When the band of the Si-O stretch of OH bonded to Si (mixed with the antisymmetric Si-O stretch of O bonded to two Si; the lower in wavenumber of 2 such; 2 modes per cell) at the reacting site after the step O-H* + O-SiMe2(NMe2)* → (O)2SiMe2* + HNMe2 (earlier: SiMe2(NMe2)2 binds at O-H and loses NMe2 as HNMe2) on amorphous SiO2 with 4.1 OH per nm² (1.5 nm² cell) is calculated with rev-vdW-DF2 (remark: one small patch, and a learned potential made the glass; the product may have lower forms), the average length of the stretching bonds is 1.625 Å.
We ran r2SCAN+rVV10 on the band of the Hf-F stretch of F bonded to Hf and W (mixed with the antisymmetric W-F stretch of F bonded to Hf and W; skeletal bend at W bonded to five F and two O; the lower in wavenumber of 2 such; one mode per cell) at the reacting site after the step O-H* + WF6 → O-WF5* + HF on hydroxylated monoclinic HfO2(-111), with 2.3 terminal OH and 2.3 bridging OH per nm² (1.3 nm² cell) (remark: other bonds also changed, which the equation doesn't show; the product may have lower forms) and found that its average length of the stretching bonds is 2.114 Å, its Cartesian spring constant between the bonded atoms along the internuclear axis is 6.1 eV/Å² and its portion of the band attributable to the stated motion is 47 %.
We ran PBEsol on the band of the symmetric C-H stretch of CH2 bonded to C and Si (one mode per cell) at the reacting site after the step O-H* + Si(nPr)Cl3 → O-Si(nPr)Cl2* + HCl on α-Al2O3(0001) (hydroxylated, bridging OH: 15.3 nm⁻²) (simulation cell of 1.4 nm²) (remark: the product may have lower forms) and found that its average length of the stretching bonds is 1.106 Å.